{"formula": "zinc arsenate (Zn₃(AsO₄)₂)", "sg": "P2₁/c, No. 14", "xc": "the Bethe-Salpeter equation for an X-ray absorption spectrum (on r2SCAN's bands)", "remark": "at one of O's 8 sites", "X-ray absorption cross section at the first maximum of the oxygen K edge from the Bethe–Salpeter equation [Mb]": 1.58}
{"formula": "La2CoGaO6", "sg": "R-3", "xc": "the Bethe-Salpeter equation for an X-ray absorption spectrum (on r2SCAN's bands)", "X-ray absorption cross section at the first maximum of the oxygen K edge from the Bethe–Salpeter equation [Mb]": 0.91}
{"formula": "zircon-type scandium phosphate", "sg": "I4₁/amd, No. 141", "xc": "the Bethe-Salpeter equation for an X-ray absorption spectrum (on r2SCAN's bands)", "X-ray absorption cross section at the first maximum of the oxygen K edge from the Bethe–Salpeter equation [Mb]": 1.16}
{"formula": "rhombohedral K2Sn2O3", "sg": "R-3m", "xc": "the Bethe-Salpeter equation for an X-ray absorption spectrum (on r2SCAN's bands)", "X-ray absorption cross section at the first maximum of the oxygen K edge from the Bethe–Salpeter equation [Mb]": 1.70}
{"formula": "CaH4As2O8", "sg": "P-1", "xc": "the Bethe-Salpeter equation for an X-ray absorption spectrum (on r2SCAN's bands)", "X-ray absorption cross section at the first maximum of the oxygen K edge from the Bethe–Salpeter equation [Mb]": 2.68}
{"formula": "Ba4 C1 Ca1 Cu2 O9", "sg": "Amm2, No. 38", "xc": "the Bethe-Salpeter equation for an X-ray absorption spectrum (on r2SCAN's bands)", "X-ray absorption cross section at the first maximum of the oxygen K edge from the Bethe–Salpeter equation [Mb]": 1.58}
{"formula": "aluminum titanium oxide (Al₄TiO₈)", "sg": "C2/m, No. 12", "xc": "the Bethe-Salpeter equation for an X-ray absorption spectrum (on r2SCAN's bands)", "remark": "at one of O's 4 sites", "X-ray absorption cross section at the first maximum of the oxygen K edge from the Bethe–Salpeter equation [Mb]": 1.85}
{"formula": "Ca2 O8 Si3", "sg": "C2/m, No. 12", "xc": "the Bethe-Salpeter equation for an X-ray absorption spectrum (on r2SCAN's bands)", "remark": "at one of O's 3 sites", "X-ray absorption cross section at the first maximum of the oxygen K edge from the Bethe–Salpeter equation [Mb]": 1.89}
{"formula": "yttrium orthoaluminate (YAlO₃)", "sg": "Pnma, No. 62", "xc": "the Bethe-Salpeter equation for an X-ray absorption spectrum (on r2SCAN's bands)", "remark": "at one of O's 2 sites", "X-ray absorption cross section at the first maximum of the oxygen K edge from the Bethe–Salpeter equation [Mb]": 1.57}
{"formula": "Sr3DyRhO6", "sg": "R-3c", "xc": "the Bethe-Salpeter equation for an X-ray absorption spectrum (on r2SCAN's bands)", "X-ray absorption cross section at the first maximum of the oxygen K edge from the Bethe–Salpeter equation [Mb]": 1.70}
{"formula": "3R-silver indium oxide", "xc": "the Bethe-Salpeter equation for an X-ray absorption spectrum (on r2SCAN's bands)", "X-ray absorption cross section at the first maximum of the oxygen K edge from the Bethe–Salpeter equation [Mb]": 1.20}
{"formula": "niobium oxide arsenate (NbAsO₅)", "sg": "C2/c, No. 15", "xc": "the Bethe-Salpeter equation for an X-ray absorption spectrum (on r2SCAN's bands)", "remark": "at one of O's 3 sites", "X-ray absorption cross section at the first maximum of the oxygen K edge from the Bethe–Salpeter equation [Mb]": 2.12}